DFT results

[HISS] O vacancy in the near-interface region of crystalline monoclinic HfO2(001) on amorphous SiO2, 0.5 Å into the monoclinic HfO2 from interface 2, total charge 0, reaction: the O vacancy + H2 → 2 H on its cations (remark: one path at one site in one model; the start is hardly a minimum; not checked against measurements): ΔEIS vs. neutral site + H2(g) = 1.45 eV
[hybrid DFT (HSE06)] V_O near the interfaces of SiO2 on the two polar faces of 4H-SiC, 5.6 Å into the amorphous SiO2 from interface 2, the C face, (000-1), of 4H-SiC against SiO2, total charge 0, reaction: Si-Si + H2 → Si-H + H-Si (remark: one path at one site in one model; not checked against measurements): ΔEIS vs. neutral site + H2(g) = 0.06 eV, energy of the transition state with respect to the neutral site plus free H2 = 2.54 eV, EFS relative to neutral site + H2(g) = -0.40 eV
[RPBE] missing O atom near the interface of amorphous Hf0.5Zr0.5O2 with amorphous SiO2, 1.2 Å into the amorphous Hf0.5Zr0.5O2 from interface 1, total charge 0, reaction: the O vacancy + H2 → 2 H on its cations (remark: one path at one site in one model; the H2 is bound to the site; the start differs between HSE06 and r2SCAN; not checked against measurements): ΔEIS vs. neutral site + H2(g) = 0.85 eV
[RPBE] regular Si-O bond near the interface of HfO2 on Si(001), 0.1 Å into the Si from interface 2, the lower (001) face of Si against HfO2, total charge 0, reaction: Si-O + H2 → Si-H + H-O (remark: one path at one site in one model; not checked against measurements): ΔEIS vs. neutral site + H2(g) = 0.55 eV, energy of the transition state with respect to the neutral site plus free H2 = 2.80 eV
[r²SCAN+rVV10] O vacancy near the o-Hf0.5Zr0.5O2(100)/a-Al2O3 interface, 2.3 Å into the amorphous Al2O3 from interface 1, total charge 0, reaction: the O vacancy + H2 → 2 H on its cations (remark: one path at one site in one model; not checked against measurements): ΔEIS vs. neutral site + H2(g) = 0.46 eV, energy of the transition state with respect to the neutral site plus free H2 = 1.29 eV, EFS relative to neutral site + H2(g) = -0.78 eV
[hybrid DFT (HSE06)] oxygen vacancy near the interface between a HfO2/SiO2 stack and Si0.75Ge0.25(001) strained to the silicon lattice, 0.3 Å into the Si0.75Ge0.25 from interface 1, the upper (001) face of Si0.75Ge0.25 against SiO2, total charge 0, reaction: Si-Si + H2 → Si-H + H-Si (remark: one path at one site in one model; not checked against measurements): ΔEIS vs. neutral site + H2(g) = -0.20 eV, energy of the transition state with respect to the neutral site plus free H2 = 2.21 eV, EFS relative to neutral site + H2(g) = 0.55 eV
[hybrid DFT (HSE06)] O vacancy close to the SiO2/Si0.25Ge0.75(001) interface, with unstrained Si0.25Ge0.75, 0.1 Å into the Si0.25Ge0.75 from interface 1, total charge 0, reaction: Si-Si + H2 → Si-H + H-Si (remark: one path at one site in one model; may include a change elsewhere in the stack; the reactants have a lower arrangement; not checked against measurements): ΔEIS vs. neutral site + H2(g) = 0.21 eV
[HISS] host Si-O bond close to the interface of an amorphous Al2O3 film on amorphous SiO2, 0.4 Å into the amorphous Al2O3 from interface 1, total charge 0, reaction: Si-O + H2 → Si-H + H-O (remark: one path at one site in one model; not checked against measurements): ΔEIS vs. neutral site + H2(g) = 0.10 eV, EFS relative to neutral site + H2(g) = 0.88 eV